{"compound": "OH-terminated amorphous SiO2 (4.1 OH nm⁻²)", "system": "reaction MoF6 → MoF5* + F* at a full inhibitor layer of (dimethylamino)trimethylsilane (bound by SiMe3(NMe2) + H* → SiC3H9* + C2H7N; 2.8 per nm²), less one molecule per cell,, 1.45 nm² cell", "method": "r2SCAN+rVV10", "remark": "an unconfirmed saddle; one patch of a glass that a learned potential made; the slab has a lower form", "reacting Mo-O distance at the transition state [Å]": 1.93, "reacting F-Si distance at the transition state [Å]": 1.65, "reacting Mo-F distance at the transition state [Å]": 2.32, "reacting O-Si distance at the transition state [Å]": 2.21}
{"compound": "NH2/NH-terminated amorphous Si3N4 (4.3 NH2/nm², 4.3 NH/nm²)", "system": "reaction [C2H3O2]* + Mo(cht)(CO)3 → [C2H3O2]Mo(cht)(CO)2* + CO (Mo(cht)(CO)3 = tricarbonyl(cycloheptatriene)molybdenum) at a full inhibitor layer of acetic acid (bound by AcOH + NH2* → C2H3O2* + NH3; 4.3 per nm²), 1.16 nm² cell", "method": "r2SCAN+rVV10", "remark": "an unconfirmed saddle; one patch of a glass that a learned potential made; the slab has a lower form", "reacting Mo-O distance at the transition state [Å]": 2.38, "reacting Mo-C distance at the transition state [Å]": 2.71}
{"compound": "OH-terminated amorphous Al2O3 (7.2 OH nm⁻²)", "system": "reaction MoF6 → MoF5* + F* at a full inhibitor layer of ethanol (bound by EtOH + OH* → C2H5O* + H2O; 5.4 per nm²), 1.11 nm² cell", "method": "r2SCAN+rVV10", "remark": "one patch of a glass that a learned potential made; the slab has a lower form", "reacting Mo-O distance at the transition state [Å]": 2.12, "reacting F-Al distance at the transition state [Å]": 1.79, "reacting Mo-F distance at the transition state [Å]": 2.34, "reacting O-Al distance at the transition state [Å]": 1.88}
{"compound": "wurtzite-structure (B4) CoO(0001) with 5.7 bridging OH per nm², standing in for the native oxide of cobalt", "system": "reaction MoCl5 → MoCl4* + Cl* at a full inhibitor layer of aniline (bound by aniline + OH* → C6H6N* + H2O; 3.6 per nm²), 1.40 nm² cell", "method": "r2SCAN+rVV10", "remark": "its electronic state is in doubt", "reacting Mo-O distance at the transition state [Å]": 2.66, "reacting Cl-Co distance at the transition state [Å]": 3.01, "reacting Mo-Cl distance at the transition state [Å]": 2.50}
{"compound": "bare Mo(110)", "system": "reaction MoO2Cl2 → MoOCl2* + O* at a full inhibitor layer of thiophene (bound by thiophene → C4H4S*; 2.6 per nm²), 1.54 nm² cell", "method": "r2SCAN+rVV10", "reacting Mo-O distance at the transition state (shorter of two) [Å]": 2.10, "reacting Mo-O distance at the transition state (longer of two) [Å]": 3.15}